Task: estimate the DFT-r2SCAN result for Sc$_3$Au$_4$Zn$_2$ [C2/m].
Answer: mean Bader atomic volume of scandium 10.9 Å³, mean Bader atomic volume of gold 25.1 Å³ and mean Bader atomic volume of zinc 15.4 Å³

Q: What does r2SCAN shifted to the HSE06 gap give for α-phosphorus(V) nitride [C2/c]?
A: The lowest photon energy with direct absorption coefficient α$_{dir}$ ≥ 1 μm⁻¹ is 5.35 eV, the theoretical excess of the optical onset over the energy gap is 0.29 eV, the lowest photon energy with direct absorption coefficient α$_{dir}$ ≥ 10 μm⁻¹ is 6.09 eV, the direct contribution to the absorption coefficient at 589 nm is 0.00 per μm and the theoretical maximum power conversion efficiency of a 0.5 μm thick solar cell from direct absorption is 0.0 %.

Task: estimate the DFT-HSE06 result for KCoVCl$_6$ [C2].
Answer: max abs(m) in Co atomic spheres 2.68 Bohr magnetons and max abs(m) in V atomic spheres 1.75 Bohr magnetons

Q: What does DFT-r2SCAN give for ZrPd$_6$Cu$_5$ [Cmmm]?
A: The ⟨ε$_2$^inter⟩ (800–2500 nm) is 33.